Simulation summary

1. Al3Ti in I4/mmm, randomly placed Ti atoms on Al sites, D022 structure, 3.1 per 100 lattice sites, or 4% of the Al sites, begun with parallel moments: PBEsol (remark: relaxed without spin) shortest distance from Ti to the nearest Ti 2.70 Å, shortest distance from Ti to the nearest Al 2.66 Å, shortest distance from Al to the nearest Al 2.68 Å
2. α-cristobalite SiO2(101) with 4.9 single silanols per nm², band of the O-H stretch of hydrogen-bonded OH bonded to Si (the highest in wavenumber of 3 such; one mode per cell) at the reacting site after the step O-H* + Si(nPr)(OMe)3 → O-Si(OMe)3* + C3H8, 1.6 nm² cell: rev-vdW-DF2 (remark: such values missed their lab check in r2SCAN+rVV10; the product may have lower forms) harmonic wavenumber 3455 cm-1
3. 2×1 dimer-reconstructed (100) face of Si0.5Ge0.5, with one Cl bonded to each dimer atom, once it has adsorbed 13.1 × 10¹⁴ O cm⁻², 1.23 nm² surface cell: r2SCAN+rVV10 (remark: a rebuilt layer, which a real surface needn't reach; one random arrangement of the alloy) mean Bader charge (added O bonded to 2 Si) -1.68 e, mean O-Si bond length (added O bonded to 2 Si) 1.621 Å
4. TS1 for Si–O cleavage by HF in the SiGe cluster model Si(GeH3)3-OH in aqueous solution, 3 further explicit waters, etchant at 1 mol/L, associative path; at this point: Si-F forms and 2 H transfers: ωB97M-V/SMD//B3LYP-D4 Si-O Wiberg bond order (bond to the leaving group) 0.68, intrinsic atomic orbital charge on the central Si 0.82 e, intrinsic atomic orbital charge on the leaving O -0.86 e, Si-F Wiberg bond order (forming bond) 0.30
5. anatase TiO2 in I41/amd, Mg on Ti's site, net spin 2 μB at charge +2 and 1 μB at charge +1: HISS + one-dimensional multiphonon theory with HSE06 coupling (remark: the same atoms are lower as another defect; the host also self-traps holes; from an extrapolated curve; such values missed their lab check badly, and real capture can be far faster) direct multiphonon capture cross-section at 300 K (hole capture at charge +1) 1.3e-15 cm²
6. H at an interstitial site in amorphous In-Ga-Mg oxide (In:Ga:Mg = 1:1:1 at. ratio), independent structural model 3 with 154 atoms: DD-PBE0 + transition-state theory with r2SCAN prefactors (remark: a learned potential made the glass; the activation energy is too high, to judge by measurements on In-Ga-Zn oxides) log10 of the defect's diffusivity in cm²/s (at 100 °C, Fermi level at the conduction band minimum, with trapping at charge -1) -26.5, log10 of the defect's diffusivity in cm²/s (at 200 °C, Fermi level at the conduction band minimum, with trapping at charge -1) -21.0, log10 of the defect's diffusivity in cm²/s (at 300 °C, Fermi level at the conduction band minimum, with trapping at charge -1) -17.5, log10 of the defect's diffusivity in cm²/s (at 400 °C, Fermi level at the conduction band minimum, with trapping at charge -1) -15.0
7. 2H-MoS2 (P63/mmc) with Te on 6.25% of the S sites (2.3×10²¹ cm⁻³), bulk layered crystal, periodic array of neutral dopants, at the undoped r2SCAN+rVV10 lattice, no spin-orbit coupling: TASK on r2SCAN+rVV10 geometries (remark: not checked against measurements) dopant scattering potential for electrons (rms matrix element times cell volume, between states 1.14 Å⁻¹ apart and 0.02 eV from the band edge) 13 eV Å³
8. amorphous InGaZnO4 with 6.9 OH per nm², band of the bend of OH bonded to Ga and In (one mode per cell) at the reacting site before the step O-Si(SiCl3)Cl2* + H2O → O-Si(SiCl3)Cl(OH)* + HCl (earlier: Si2Cl6 binds at O-H and loses Cl as HCl; SiCl3 = trichlorosilyl), 1.2 nm² cell: r2SCAN+rVV10 (remark: such values missed their lab check in r2SCAN+rVV10; one small patch, and a learned potential made the glass) harmonic wavenumber 991 cm-1, harmonic wavenumber with D in place of H 742 cm-1
9. second saddle point on the path by which F⁻ cleaves the Si–O bond of the SiO2 model compound Si(OSiH3)F2-OSiH3 in water, 6 further explicit waters, etchant at 1 mol/L, associative path; at this point: Si-O forms: B3LYP-D4/C-PCM Si-O distance (bond to the leaving group) 1.655 Å, magnitude of the imaginary frequency 53 cm-1, Si-O distance (forming bond) 2.869 Å, angle between the forming bond and the bond to the leaving group 177 degrees
10. clean (10-10) facet of GaN, ordered monolayer of the thiol C11H22S (R-SH → RS* + H*, R = undec-10-enyl, H* on a surface anion): optB88-vdW on rev-vdW-DF2 geometries (remark: not checked against measurements; a small difference, which magnifies errors) reaction energy per added molecule (on going from 2.43 to 3.04 per nm², negative if favourable) -4.5 eV, reaction energy per added molecule (on going from 3.04 to 4.06 per nm², negative if favourable) -3.8 eV
11. Zr-site-substituted BaZrO3 in the perovskite structure (1 C per 8 f.u.), stress-free, space group Cm, pseudocubic axes a ≤ b ≤ c: LDA (remark: the same calculation in r2SCAN+rVV10 missed its lab check; the cell is polar, so this may be a frozen ferroelectric's response) soft-mode frequency along a 119 cm-1, soft-mode frequency along b 207 cm-1, soft-mode frequency along c 207 cm-1, soft-mode share of the ionic permittivity along a 0.18, soft-mode share of the ionic permittivity along b 0.10, soft-mode share of the ionic permittivity along c 0.10
12. Mg segregated at the Σ5 (310)[001] symmetric tilt grain boundary in bcc W, one segregated atom for every 0.79 nm² of boundary: RPBE (remark: the same calculation in r2SCAN missed its lab check) segregation energy from a substitutional site in bulk W (negative if bound) (most stable site) -0.23 eV
13. K on Ta's site in amorphous Ta39Al14N47, mean over sites: RPBE on r2SCAN geometries (remark: not checked against measurements; a learned potential made the glass) substitution energy (against bulk K and bulk Ta) 3.27 eV
14. clean GaAs(001)-c(4×4)β surface, reaction SbH3(g) → SbH2* + H* (dissociative adsorption) at the two atoms of one dimer (bare As and bare As), central member of a block of dimers, supercell area 1.28 nm²: r2SCAN+rVV10 (remark: other bonds change too) zero-point correction to the reaction energy (from the separated reactants to the product) 0.05 eV
15. magnesium oxide (MgO), Mg-site Os (Os_Mg), overall spin moment 2 μB when the defect charge is +2, 1 μB when it is +1: r2SCAN (remark: this method missed its lab check) transition level above valence band (+2/+1) 1.82 eV, transition level below conduction band (+2/+1) 3.88 eV
16. rutile tin dioxide in #136, O-site N (N_O), charge -1, C2v symmetry, local vibrational mode: the only one, mainly a stretch of Sn-N: PBEsol at r2SCAN's lattice (remark: its lab check passed, but had no case like this) harmonic wavenumber 856 cm-1
17. β-Si3N4(0001) with 6.0 NH2 and 6.0 NH per nm², band of the symmetric N-H stretch of weakly hydrogen-bonded NH2 bonded to Si (2 modes per cell) at the reacting site after the step N-H* + Mo(NtBu)2(NMe2)2 → N-Mo(NtBu)2(NMe2)* + HNMe2, 1.5 nm² cell: r2SCAN+rVV10 (remark: such values missed their lab check in r2SCAN+rVV10; the product may have lower forms) harmonic wavenumber (intensity-weighted mean) 3472 cm-1, harmonic wavenumber with D in place of H 2511 cm-1
18. amorphous In-Zn-O with In:Zn = 1:5, O atom (bonded to 1 In and 3 Zn; to 2 In and 3 Zn without the defect; 3.95 Å from the defect) at interstitial H (charge +1; as a hydroxyl; nearest metals Zn at 2.4 Å, Zn at 2.5 Å, Zn at 2.5 Å, Zn at 2.6 Å and Zn at 2.6 Å): LAK on r2SCAN geometries (remark: such values missed their lab check; a learned potential made the glass; includes a lasting rearrangement of the glass) quadrupole coupling C_Q of ¹⁷O 2.38 MHz
19. zirconium nitride (ZrN) in #225, uniaxial tension along [111] superimposed on a constant hydrostatic pressure of 4 GPa, other stress components relaxed, stress and strain relative to the hydrostatic state: r2SCAN transverse strain (along [1-10], at 15% tensile strain) -3.4 %, transverse strain (along [1-10], at 17.5% tensile strain) -3.7 %, transverse strain (along [1-10], at 20% tensile strain) -3.9 %
20. HfO2 in Pca21, La on Hf's site next to Si on Hf's site, in its lowest form at each charge: HSE06 (remark: not checked against measurements) relaxation volume (charge -1, Fermi level at the valence band top) 16.0 Å³, relaxation volume (charge -1, Fermi level at the conduction band bottom) 14.6 Å³, slope of the formation energy with tensile biaxial strain in the (001) plane (charge -1, Fermi level at the valence band top) -340 meV/%, slope of the formation energy with tensile strain under uniaxial stress along [100] (charge -1, Fermi level at the valence band top) -129 meV/%
21. previously adsorbate-free (110) face of rutile-structure GeO2 loaded with 0.9 HBr per square nanometer, 1.07 nm² surface cell: HSE06//r2SCAN+rVV10 (remark: sensitive to the slab's thickness) highest occupied level of the slab's upper half (relative to vacuum) -8.52 eV, lowest unoccupied level of the slab's upper half (relative to vacuum) -5.45 eV
22. amorphous Ga-Zn-O with Ga:Zn = 1:5, O atom (bonded to 4 Zn; 2.63 Å from the defect) at an O vacancy holding one H (charge -1; as H on metal; the missing O was bonded to 4 Zn; nearest metals Zn at 1.6 Å, Zn at 1.8 Å, Zn at 2.1 Å, Zn at 2.3 Å and Zn at 3.1 Å): r2SCAN (remark: such values missed their lab check; a learned potential made the glass; it may ionize in a larger cell; metals trap two of the electrons, and in HSE06 such forms are almost never as stable as charge +1) quadrupole coupling C_Q of ¹⁷O 2.50 MHz, field-gradient asymmetry η 0.25
23. Ga at the coincidence interface of Mo(110) with Ru(0001), one solute atom per 1.05 nm², matched at 15:16 surface cells, rotated by 24.7°, Ru strained by 3% and 0.9%: r2SCAN (remark: not checked against measurements; an idealized interface, with no sites tried inside the Ru) free-surface segregation energy from a substitutional site in bulk Mo (negative if bound) (solute on the Mo fracture surface) -1.24 eV
24. GaAl7N8 in #8, Al-site C (C_Al), chemically ordered alloy, 4b site, 4 N neighbors, mean bond length 1.89 Å: HSE06 (remark: a charge may not be stable; the host's gap may be too narrow; this method missed its lab check) transition level above valence band (-1/-3) 5.03 eV, transition level below conduction band (-1/-3) 0.19 eV